Computed values

Task: estimate the DFT-PBEsol result for the point defect Cl_C in TiMoC2 (#166) (1 in 14).
Answer: density of states N(E) averaged over approximately EF ± 0.4 eV 0.400 states/eV per atom

Task: estimate the DFT-r2SCAN result for the (001) face of rock-salt YN (7.3 Å film).
Answer: average distance from each atom to its closest neighbor 2.373 angstrom, film thickness measured between the outermost atomic centers 4.777 angstrom and separation of the closest pair of atoms 2.356 angstrom

Task: estimate the DFT-PBE result for the (001) surface of orthorhombic BaF2 (Pnma) (12.0 Å film).
Answer: average distance from each atom to its closest neighbor 2.599 angstrom, film thickness measured between the outermost atomic centers 10.41 angstrom and separation of the closest pair of atoms 2.556 angstrom

Task: estimate the DFT-PBE result for the (11-20) face of Si2CGe (#156) (6.9 Å film).
Answer: surface energy 0.28 J/m2

Task: estimate the MACE-MPA-0 (machine-learned potential) result for Hg2STe (R3m).
Answer: E_form -0.13 eV atom⁻¹

Task: estimate the PBE+D3(BJ) result for the (110) surface of SiO2 (I-4) (6.3 Å film).
Answer: ionization potential (IP) 8.17 eV
Experiment gives SiO2 (amorphous) an ionisation energy of 9.4 eV.

Task: estimate the DFT (LDA) result for BaCu3O4 (#65).
Answer: density of states N(E) averaged over approximately EF ± 0.4 eV 0.357 states/eV per atom

Q: What does DFT-r2SCAN give for the point defect Zr_Hf (next to 1 C and 5 N) in Hf4CN3 (#12) (6.25% Zr)?
A: The density of states N(E) averaged over approximately EF ± 0.4 eV is 0.256 states/eV per atom.

Task: estimate the DFT-PBEsol result for the neutral point defect In_Ga (site 4 of 4) in InGa4Al2Sb7 (#8) (42-atom cell, from the pure elements) (remark: doubtful).
Answer: formation energy 0.13 eV

Q: What does DFT-PBE give for Na3Cl2Br (#187)?
A: The mh* (harmonic average over directions) is 1.152 m₀, the isotropic shear modulus μ (Hill approximation) is 8.65 GPa, the Young's modulus E in the Hill approximation is 22.95 GPa, the single-crystal elastic constant C11 is 37.99 GPa and the single-crystal elastic constant C12 is 15.35 GPa.

Task: estimate the PBE+D3(BJ) result for a nanosheet of ordered BiBr0.5I2.5 (#8) (1 layer) (remark: doubtful).
Answer: electron affinity (EA) 3.98 eV

Task: estimate the DFT-PBEsol result for the (001) surface of NiS (Fm-3m) (14.0 Å film).
Answer: density of states N(E) averaged over approximately EF ± 0.2 eV 0.792 states/eV per atom

Task: estimate the MACE-MPA-0 (machine-learned potential) result for the (10-10) surface of LaPtIn (P-62m) (19.8 Å film).
Answer: surface energy 0.96 J/m2

Task: estimate the DFT-PBE result for ScAlBr5Cl (P1).
Answer: E_form -1.44 eV atom⁻¹

Task: estimate the DFT (LDA) result for a nanosheet of ordered SnS1.25Se0.75 (#6) (2 layers) (remark: doubtful).
Answer: ionization potential (IP) 6.21 eV

Q: What does r2SCANh give for GaInO3 (#161)?
A: The calculated band gap is 3.31 eV.
Experimentally, GaInO3 (β-Ga2O3 type, C2/m) has a band gap of 3.3 eV (approximate).